Calculated properties

formula	system	method	remark	energy change of reaction up to the adsorbed products [eV]
otherwise H-covered Si(001)-2×1, calculated in a cell of four dimers	reaction Cl* + H* → HCl(g) (recombinative desorption) at neighbouring atoms of two dimers in one row (Si-Cl and Si-H), 1.18 nm² simulation cell	HSE06-D3(BJ)//r2SCAN+rVV10 with a ωB97M-V cluster correction	not checked against measurements	3.17